{"compound": "aqueous conversion of [Fe(C2H3O2)(OH)(H2O)4] (octahedral, quintet, ligand bound by 1 carboxyl O) to [Fe(C2H3O2)(OH)(H2O)3] (trigonal bipyramidal, quintet, ligand bound by 1 carboxyl O)", "system": "balanced by liquid water; ligand, in any protonation state: acetate", "method": "r²SCAN-D4/SMD//B3LYP-D4 with no outer waters", "remark": "not checked against measurements", "standard Gibbs energy change at 25 °C [kJ/mol]": -3.8}
{"compound": "Zr-alloyed PbTiO3 perovskite with 1 Zr on the Ti sublattice per 8 formula units", "system": "P4mm phase, no external stress, a ≤ b ≤ c in pseudocubic notation", "method": "PBEsol on r²SCAN+rVV10 geometries", "remark": "not checked against measurements; functionals give different forms of the perovskite cell", "mean Born effective charge of Zr along a [e]": 6.13, "mean Born effective charge of Zr along b [e]": 6.13, "mean Born effective charge of Zr along c [e]": 5.92, "mean Born effective charge of O along a [e]": -3.25, "mean Born effective charge of O along b [e]": -3.25, "mean Born effective charge of O along c [e]": -2.88}
{"compound": "a-InGaO (In:Ga = 1:5)", "system": "O atom (bonded to 3 Ga at 1.84 to 1.95 Å), sample 8, generated by quenching, no defect introduced", "method": "r²SCAN with semicore states", "remark": "such values missed their lab check; a learned potential made the glass", "quadrupole coupling C_Q of ¹⁷O [MHz]": 5.71}
{"compound": "interstitial H near the h-BN/monolayer WSe2 interface", "system": "0.5 Å into the monolayer WSe2 from interface 2, bonded to 1 N at charge +1, bonded to 1 B at charge -1, Fermi level at the VBM of monolayer WSe2, against H2 molecules", "method": "HSE06+D3(BJ)", "remark": "one site in one model; includes a wider rearrangement of the stack; not converged with the cell's size; not checked against measurements", "formation energy (charge +1) [eV]": 0.38}